DFT results

Crystal & Space group & Functional & Remark & Highest-frequency Γ mode without LO–TO splitting [1/cm] \\
\hline
MgZn2Te3 & P3m1 & HSE06 & without LO-TO splitting & 275 \\